Calculated properties

At the r2SCAN meta-GGA level, Ag3SnP7 (P2_1/m, no. 11) shows an effective mass of holes in the b direction of 0.35 m0, an effective hole mass 10° away from the [10−1] direction of 1.0 m0 and an effective hole mass 9° away from the [101] direction of 1.4 m0. At the r²SCAN+rVV10 level, C12H10ClN3O4 (P-1, no. 2) shows a hole mass along the a-axis of 2.1 m0 and an effective hole mass 14° away from the [01−1] direction of 25 m0. According to r²SCAN+rVV10, Ag2CdSnSeS3 (Cm, no. 8) has an effective mass of holes in the b direction of 0.35 m0, a valence-band hole effective mass at an angle of 5° to the reciprocal axis c* of 1.0 m0 and a hole effective mass at 5° from the a axis of 3.1 m0. According to r2SCAN meta-GGA, Ba2AuO3 (Cmcm, no. 63) has an effective mass of holes in the b direction of 2.1 m0, a hole mass parallel to the c-axis of 11 m0 and a hole mass along the a-axis of 30 m0. At the r²SCAN+rVV10 level, Na3TiCl7 (Cm) shows an effective mass of holes in the [101] direction of 0.71 m0. According to r²SCAN+rVV10, PbAl(OH)2F3 (P-1, no. 2) has an effective mass of holes at 10° to the bc-plane normal of 1.4 m0, a hole effective mass at 16° from the b axis of 6.7 m0 and a valence-band hole effective mass at an angle of 14° to the reciprocal axis c* of 13 m0. According to r2SCAN meta-GGA, Rb4CeO4 (P-1, no. 2) has a hole effective mass at 4° from the a axis of 3.8 m0, a hole effective mass mh* at 24° from the b* axis of 12 m0 and an effective hole mass 10° away from the [01−1] direction of 27 m0. According to r2SCAN meta-GGA, Li2RaSe2 (I4/mmm, no. 139) has an ab-plane hole mass of 2.2 m0 and a hole mass parallel to the c-axis of 0.39 m0. At the r²SCAN+rVV10 level, InSnO2F (P4mm, no. 99) shows an ab-plane hole mass of 1.4 m0 and a hole mass parallel to the c-axis of 3.9 m0. At the r2SCAN meta-GGA level, Li2PaTaO6 (P21/c) shows an effective mass of holes in the b direction of 2.5 m0, a valence-band hole effective mass at an angle of 9° to the reciprocal axis c* of 2.9 m0 and a hole effective mass at 9° from the a axis of 4.5 m0. According to r2SCAN meta-GGA, HfSnO4 (Cmmm) has an effective mass of holes in the b direction of 1.7 m0, a hole mass along the a-axis of 1.7 m0 and a hole mass parallel to the c-axis of 2.1 m0. At the r2SCAN meta-GGA level, bridgmanite (magnesium metasilicate) shows an effective mass of holes in the b direction of 1.1 m0, a hole mass along the a-axis of 3.4 m0 and a hole mass parallel to the c-axis of 6.1 m0. According to r²SCAN+rVV10, RbPb2BiCl8 (P2/m, no. 10) has a valence-band hole effective mass at an angle of 21° to the reciprocal axis c* of 0.85 m0, an effective mass of holes in the b direction of 1.1 m0 and a hole effective mass at 21° from the a axis of 1.2 m0. According to r²SCAN+rVV10, C18H30N4O8S2 (P-1) has a valence-band hole effective mass at an angle of 5° to the reciprocal axis c* of 2.5 m0, an effective mass of holes in the [1−10] direction of 18 m0 and an effective mass of holes at 26° to the bc-plane normal of 37 m0. At the r²SCAN+rVV10 level, KAcSnS4 (P21/m) shows an effective mass of holes in the b direction of 0.26 m0, a hole effective mass at 2° from the a axis of 3.6 m0 and a valence-band hole effective mass at an angle of 2° to the reciprocal axis c* of 14 m0. According to r2SCAN meta-GGA, KThP3O10 (P2_12_12_1, no. 19) has an effective mass of holes in the b direction of 3.6 m0 and a hole mass parallel to the c-axis of 43 m0. According to r²SCAN+rVV10, RbNaHfS3 (C2/c, no. 15) has an effective hole mass 6° away from the [10−1] direction of 0.65 m0, an effective hole mass 4° away from the [101] direction of 1.1 m0 and an effective mass of holes in the b direction of 3.6 m0. At the r²SCAN+rVV10 level, RbAmCl6 (C2/m, no. 12) shows an effective mass of holes in the b direction of 1.8 m0 and an effective hole mass 6° away from the [10−1] direction of 3.4 m0. At the r2SCAN meta-GGA level, ZrTeO5 (C2/c, no. 15) shows an effective mass of holes in the b direction of 1.6 m0, a mh* normal to the bc plane of 1.7 m0 and a hole mass parallel to the c-axis of 4.6 m0. According to r²SCAN+rVV10, Ba2AgInTe5 (Cmc2_1, no. 36) has a hole mass along the a-axis of 0.39 m0, a hole mass parallel to the c-axis of 1.4 m0 and an effective mass of holes in the b direction of 32 m0. According to r2SCAN meta-GGA, PdP3O9 (Cc, no. 9) has an effective hole mass 3° away from the [10−1] direction of 2.7 m0, an effective mass of holes in the b direction of 7.3 m0 and an effective hole mass 21° away from the [101] direction of 16 m0. According to r²SCAN+rVV10, C8H4FNO2 (P2_1/c, no. 14) has a hole mass along the a-axis of 7.0 m0 and an effective mass of holes in the b direction of 42 m0. According to r²SCAN+rVV10, Na2Sc2ThTe6 (C2/m, no. 12) has a hole effective mass at 2° from the a axis of 0.32 m0, an effective mass of holes in the b direction of 0.53 m0 and a valence-band hole effective mass at an angle of 2° to the reciprocal axis c* of 5.0 m0. At the r²SCAN+rVV10 level, RbOsH2Br8 (P-1, no. 2) shows a hole effective mass at 14° from the b axis of 5.0 m0, an effective mass of holes at 20° to the bc-plane normal of 8.0 m0 and a valence-band hole effective mass at an angle of 19° to the reciprocal axis c* of 14 m0. At the r²SCAN+rVV10 level, BaTa2S6 (C2/m, no. 12) shows a hole mass along the a-axis of 0.61 m0, an effective mass of holes in the b direction of 0.74 m0 and a hole effective mass perpendicular to the ab plane of 1.0 m0. According to r2SCAN meta-GGA, Rb3Ho(PO4)2 (P-3m1, no. 164) has an ab-plane hole mass of 7.1 m0 and a hole mass parallel to the c-axis of 4.0 m0. According to r2SCAN meta-GGA, YZrO3 (C2, no. 5) has an effective mass of holes in the b direction of 5.7 m0, a mh at 11° to [001] of 26 m0 and an effective mass of holes at 11° to the bc-plane normal of 31 m0. According to r2SCAN meta-GGA, Th(AsO4)Cl (C2/m, no. 12) has a hole mass parallel to the c-axis of 0.61 m0. At the r²SCAN+rVV10 level, C9H12O3S (P21) shows an effective mass of holes in the b direction of 5.4 m0 and a hole mass parallel to the c-axis of 43 m0. According to r²SCAN+rVV10, SrPb5S6 (C2/m) has a mh at 3° to [001] of 0.26 m0, an effective mass of holes at 3° to the bc-plane normal of 0.41 m0 and an effective mass of holes in the b direction of 0.48 m0. At the r²SCAN+rVV10 level, Ba2Al2S5 (C2/c) shows a hole effective mass at 7° from the a axis of 2.0 m0, an effective mass of holes in the b direction of 2.0 m0 and a valence-band hole effective mass at an angle of 7° to the reciprocal axis c* of 7.4 m0. At the r²SCAN+rVV10 level, C2H8Cl3MnN (P2_1/c, no. 14) shows an effective mass of holes in the b direction of 11 m0 and a hole mass parallel to the c-axis of 29 m0.